Simulation summary

cubic C (carbon) in Fd$\bar{3}$m, substitutional Nb, charge 0, spin 1/2, about D2d symmetry, nucleus: Nb with 12 C at 1.89 to 2.59 Å, part of the defect and with the most spin by r2SCAN on HSE06 geometries (remark: not checked against measurements) => nuclear quadrupole coupling constant for niobium-93 -51.1 MHz
monoclinic hafnia, complex of a Nb-on-Hf substitution and an O vacancy, charge +2, spin 1/2, on the O site with 3 Hf at a mean 2.08 Å, about C1 symmetry, nucleus: Nb with 6 O at 1.92 to 2.24 Å, part of the defect and with the most spin by DD-PBE0 on HSE06 geometries (remark: not checked against measurements) => nuclear quadrupole coupling constant for niobium-93 80.0 MHz
GaN (gallium(III) nitride), Nb-on-Ga substitution, charge +1, spin 1/2, about C1 symmetry, nucleus: Nb with 4 N at 1.98 to 2.05 Å, part of the defect and with the most spin by DD-PBE0 on HSE06 geometries (remark: not checked against measurements) => nuclear quadrupole coupling constant for niobium-93 -66.7 MHz
zinc-blende Si$_{0.5}$Ge$_{0.5}$ in F$\bar{4}$3m, Nb-on-Si substitution, an ordered alloy, charge -1, spin 1, about Td symmetry, nucleus: Nb with 4 Ge at 2.53 Å, part of the defect and with the most spin by DD-PBE0 on HSE06 geometries (remark: not checked against measurements) => nuclear quadrupole coupling constant for niobium-93 0.00 MHz
monoclinic zirconium dioxide, complex of a Nb-on-Zr substitution and an Y-on-Zr substitution, charge +1, spin 1/2, about C1 symmetry, nucleus: Nb with 7 O at 1.89 to 2.28 Å, part of the defect, 3.69 Å from the atom with the most spin by DD-PBE0 on HSE06 geometries (remark: not checked against measurements; the sign means little, as η is near 1) => nuclear quadrupole coupling constant for niobium-93 -70.3 MHz